r2SCAN on r2SCAN+rVV10 geometries predicts that a Si atom (in C2H6ClSi; bonded to 2 C and Cl, and to Co of the surface) of reacted SiMe2Cl2 (split into C2H6ClSi (on Co) and Cl (on Co and Si)) on clean Si-Co-Si trilayer-terminated CoSi2(111) (at a coverage of 0.91/nm²) (remark: other products may be lower) has a Bader charge of Si (ground state) of 2.12 e, a Bader charge of Si (with the core hole, counting its charge) of 1.25 e and an adsorbate's gain of Bader electrons with the core hole (which overstates the charge transfer) of 0.91.
r2SCAN on r2SCAN+rVV10 geometries predicts that a surface Si atom (bonded to F and 2 N, and to F of the adsorbate; 0.4 Å below the adsorbate-free surface's top heavy atom) beside reacted F2 (split into F (on N) and F (on Si)) on β-Si3N4(0001) with 6.0 F and 6.0 NH per nm² (at a coverage of 0.67/nm²) (remark: other products may be lower) has a Bader charge of Si (ground state) of 3.18 e and a Bader charge of Si (with the core hole, counting its charge) of 3.30 e.